DFT results

C40 VSi2 [P6422] / a calculation of the electrons' pair interaction (RPA screening on LDA's bands, with Morel-Anderson retardation) / Morel–Anderson pseudopotential for 25 meV phonons 0.17
monoclinic Zr8N7 [C2/m, #12] / a calculation of the electrons' pair interaction (RPA screening on LDA's bands, with Morel-Anderson retardation) / Morel–Anderson pseudopotential for 25 meV phonons 0.08